{"compound": "La4Ti5Te3O24", "space_group": "P1", "method": "r2SCAN shifted to the HSE06 gap", "onset of direct absorption at 1 per μm [eV]": 3.33, "theoretical onset above band gap [eV]": 0.07, "onset of direct absorption at 10 per μm [eV]": 4.34, "direct absorption at 589 nm [per μm]": 0.00, "efficiency of an ideal solar cell 0.5 μm thick by direct absorption [%]": 1.8}
{"compound": "Nd4B4O11F2", "space_group": "C2/c", "method": "r2SCAN shifted to the HSE06 gap", "remark": "4f levels left out", "onset of direct absorption at 1 per μm [eV]": 6.97, "theoretical onset above band gap [eV]": 0.12, "onset of direct absorption at 10 per μm [eV]": 7.50, "direct absorption at 589 nm [per μm]": 0.00, "efficiency of an ideal solar cell 0.5 μm thick by direct absorption [%]": 0.0}
{"compound": "La2OSeF2", "space_group": "P63/m", "method": "r2SCAN shifted to the HSE06 gap", "onset of direct absorption at 1 per μm [eV]": 3.80, "theoretical onset above band gap [eV]": 0.20, "onset of direct absorption at 10 per μm [eV]": 4.23, "direct absorption at 589 nm [per μm]": 0.00, "efficiency of an ideal solar cell 0.5 μm thick by direct absorption [%]": 0.3}
{"compound": "GeSi2S6", "space_group": "C2/c", "method": "r2SCAN shifted to the HSE06 gap", "onset of direct absorption at 1 per μm [eV]": 3.24, "theoretical onset above band gap [eV]": 0.47, "onset of direct absorption at 10 per μm [eV]": 3.57, "direct absorption at 589 nm [per μm]": 0.00, "efficiency of an ideal solar cell 0.5 μm thick by direct absorption [%]": 2.3}
{"compound": "SrTaSbO6", "space_group": "P-31c", "method": "r2SCAN shifted to the HSE06 gap", "onset of direct absorption at 1 per μm [eV]": 5.27, "theoretical onset above band gap [eV]": 0.41, "onset of direct absorption at 10 per μm [eV]": 5.66, "direct absorption at 589 nm [per μm]": 0.00, "efficiency of an ideal solar cell 0.5 μm thick by direct absorption [%]": 0.0}
{"compound": "CsMg2In2Cl7", "space_group": "R32", "method": "r2SCAN+rVV10 shifted to the HSE06 gap", "onset of direct absorption at 1 per μm [eV]": 4.33, "theoretical onset above band gap [eV]": 0.33, "onset of direct absorption at 10 per μm [eV]": 4.34, "direct absorption at 589 nm [per μm]": 0.00, "efficiency of an ideal solar cell 0.5 μm thick by direct absorption [%]": 0.0}
{"compound": "NaLaSiO4", "space_group": "Pnma", "method": "r2SCAN shifted to the HSE06 gap", "onset of direct absorption at 1 per μm [eV]": 6.41, "theoretical onset above band gap [eV]": 0.35, "onset of direct absorption at 10 per μm [eV]": 6.72, "direct absorption at 589 nm [per μm]": 0.00, "efficiency of an ideal solar cell 0.5 μm thick by direct absorption [%]": 0.0}
{"compound": "PbZrO3", "space_group": "Pnma", "method": "r2SCAN shifted to the HSE06 gap", "onset of direct absorption at 1 per μm [eV]": 3.78, "theoretical onset above band gap [eV]": 0.09, "onset of direct absorption at 10 per μm [eV]": 4.48, "direct absorption at 589 nm [per μm]": 0.00, "efficiency of an ideal solar cell 0.5 μm thick by direct absorption [%]": 0.3}
{"compound": "CdI2", "space_group": "P-3m1", "method": "r2SCAN+rVV10 shifted to the HSE06 gap", "onset of direct absorption at 1 per μm [eV]": 3.65, "theoretical onset above band gap [eV]": 0.46, "onset of direct absorption at 10 per μm [eV]": 3.97, "direct absorption at 589 nm [per μm]": 0.00, "efficiency of an ideal solar cell 0.5 μm thick by direct absorption [%]": 0.7}
{"compound": "K2SrThSe4", "space_group": "P2/m", "method": "r2SCAN+rVV10 shifted to the HSE06 gap", "onset of direct absorption at 1 per μm [eV]": 3.45, "theoretical onset above band gap [eV]": 0.70, "onset of direct absorption at 10 per μm [eV]": 3.69, "direct absorption at 589 nm [per μm]": 0.00, "efficiency of an ideal solar cell 0.5 μm thick by direct absorption [%]": 2.2}
{"compound": "C10H9Mo2N3O8", "space_group": "P-1", "method": "r2SCAN+rVV10 shifted to the HSE06 gap", "onset of direct absorption at 1 per μm [eV]": 3.66, "theoretical onset above band gap [eV]": 0.15, "onset of direct absorption at 10 per μm [eV]": 3.92, "direct absorption at 589 nm [per μm]": 0.00, "efficiency of an ideal solar cell 0.5 μm thick by direct absorption [%]": 0.6}
{"compound": "PmSc(BO3)2", "space_group": "R-3", "method": "r2SCAN shifted to the HSE06 gap", "remark": "4f levels left out", "onset of direct absorption at 1 per μm [eV]": 6.53, "theoretical onset above band gap [eV]": 0.03, "onset of direct absorption at 10 per μm [eV]": 7.02, "direct absorption at 589 nm [per μm]": 0.00, "efficiency of an ideal solar cell 0.5 μm thick by direct absorption [%]": 0.0}
{"compound": "C10H22N4O8", "space_group": "P1", "method": "r2SCAN+rVV10 shifted to the HSE06 gap", "onset of direct absorption at 1 per μm [eV]": 4.19, "theoretical onset above band gap [eV]": 0.05, "onset of direct absorption at 10 per μm [eV]": 4.93, "direct absorption at 589 nm [per μm]": 0.00, "efficiency of an ideal solar cell 0.5 μm thick by direct absorption [%]": 0.0}
{"compound": "lanthanum indate", "space_group": "P2_1/m", "method": "r2SCAN shifted to the HSE06 gap", "onset of direct absorption at 1 per μm [eV]": 4.25, "theoretical onset above band gap [eV]": 0.42, "onset of direct absorption at 10 per μm [eV]": 4.88, "direct absorption at 589 nm [per μm]": 0.00, "efficiency of an ideal solar cell 0.5 μm thick by direct absorption [%]": 0.0}
{"compound": "AgCoCl3", "space_group": "C2/c", "method": "r2SCAN+U+rVV10 shifted to the HSE06 gap", "onset of direct absorption at 1 per μm [eV]": 3.72, "theoretical onset above band gap [eV]": 0.14, "onset of direct absorption at 10 per μm [eV]": 3.91, "direct absorption at 589 nm [per μm]": 0.00, "efficiency of an ideal solar cell 0.5 μm thick by direct absorption [%]": 0.5}
{"compound": "NaCrHfO4", "space_group": "Imma", "method": "r2SCAN+U shifted to the HSE06 gap", "onset of direct absorption at 1 per μm [eV]": 4.87, "theoretical onset above band gap [eV]": 0.28, "onset of direct absorption at 10 per μm [eV]": 5.22, "direct absorption at 589 nm [per μm]": 0.00, "efficiency of an ideal solar cell 0.5 μm thick by direct absorption [%]": 0.0}
{"compound": "Na2AgZrF8", "space_group": "Cmmm", "method": "r2SCAN shifted to the HSE06 gap", "onset of direct absorption at 1 per μm [eV]": 3.08, "theoretical onset above band gap [eV]": 0.03, "onset of direct absorption at 10 per μm [eV]": 3.08, "direct absorption at 589 nm [per μm]": 0.00, "efficiency of an ideal solar cell 0.5 μm thick by direct absorption [%]": 1.1}
{"compound": "Sr6Bi2Al12O27", "space_group": "R3", "method": "r2SCAN shifted to the HSE06 gap", "onset of direct absorption at 1 per μm [eV]": 5.25, "theoretical onset above band gap [eV]": 0.49, "onset of direct absorption at 10 per μm [eV]": 5.39, "direct absorption at 589 nm [per μm]": 0.00, "efficiency of an ideal solar cell 0.5 μm thick by direct absorption [%]": 0.0}
{"compound": "BaCu(SO4)2", "space_group": "P-1", "method": "r2SCAN shifted to the HSE06 gap", "onset of direct absorption at 1 per μm [eV]": 4.16, "theoretical onset above band gap [eV]": 0.06, "onset of direct absorption at 10 per μm [eV]": 5.25, "direct absorption at 589 nm [per μm]": 0.00, "efficiency of an ideal solar cell 0.5 μm thick by direct absorption [%]": 0.0}
{"compound": "AgGa(SO4)2", "space_group": "C2/m", "method": "r2SCAN shifted to the HSE06 gap", "onset of direct absorption at 1 per μm [eV]": 5.96, "theoretical onset above band gap [eV]": 0.98, "onset of direct absorption at 10 per μm [eV]": 7.96, "direct absorption at 589 nm [per μm]": 0.00, "efficiency of an ideal solar cell 0.5 μm thick by direct absorption [%]": 0.0}
{"compound": "Fr3MnH5", "space_group": "I4/mcm", "method": "r2SCAN+rVV10 shifted to the HSE06 gap", "onset of direct absorption at 1 per μm [eV]": 3.43, "theoretical onset above band gap [eV]": 0.41, "onset of direct absorption at 10 per μm [eV]": 3.85, "direct absorption at 589 nm [per μm]": 0.00, "efficiency of an ideal solar cell 0.5 μm thick by direct absorption [%]": 2.4}
{"compound": "Ba2AtBr3", "space_group": "P-4m2", "method": "r2SCAN shifted to the HSE06 gap+SOC", "onset of direct absorption at 1 per μm [eV]": 4.44, "theoretical onset above band gap [eV]": 0.29, "onset of direct absorption at 10 per μm [eV]": 4.84, "direct absorption at 589 nm [per μm]": 0.00, "efficiency of an ideal solar cell 0.5 μm thick by direct absorption [%]": 0.0}
{"compound": "Cs2Sr(N3)4", "space_group": "Cmcm", "method": "r2SCAN shifted to the HSE06 gap", "onset of direct absorption at 1 per μm [eV]": 5.35, "theoretical onset above band gap [eV]": 0.14, "onset of direct absorption at 10 per μm [eV]": 5.56, "direct absorption at 589 nm [per μm]": 0.00, "efficiency of an ideal solar cell 0.5 μm thick by direct absorption [%]": 0.0}
{"compound": "TlCo2CrCl8", "space_group": "R-3", "method": "r2SCAN+U+rVV10 shifted to the HSE06 gap", "onset of direct absorption at 1 per μm [eV]": 2.97, "theoretical onset above band gap [eV]": 0.07, "onset of direct absorption at 10 per μm [eV]": 3.10, "direct absorption at 589 nm [per μm]": 0.00, "efficiency of an ideal solar cell 0.5 μm thick by direct absorption [%]": 4.8}